Computed values

crystal	symmetry	method	a-axis electron effective mass [mₑ]	electron effective mass along b [mₑ]
MoP2O8	P21212	r²SCAN+rVV10	4.3	4.4